r²SCAN run on amorphous oxide with a metal composition of In:Ga:Zn = 2:1:3, Zn atom (bonded to 5 O at 1.92 to 2.50 Å), defect-free, melt-quenched sample 5 (remark: such values missed their lab check; a learned potential made the glass) finished: C_Q(⁶⁷Zn) = 12.0 MHz, EFG asymmetry parameter η = 0.62